Within DFT-HSE06, interstitial As in zinc-blende GaAs (space group F-43m) (charge 0, spin 1/2, about Cs symmetry, nucleus: As with 4 Ga at 2.44 to 2.48 Å, 3.24 Å from the atom with the most spin, mean of 2 alike) is found to have a quadrupole coupling eQVzz/h of ⁷⁵As of 11.6 MHz, a field-gradient asymmetry η of 0.72, a net spin on the atom (in its Voronoi cell) of 0.034 electrons, a net s spin on the atom (in its PAW sphere) of 0.006 electrons, a net p spin on the atom (in its PAW sphere) of 0.015 electrons and a net d spin on the atom (in its PAW sphere) of 0.001 electrons.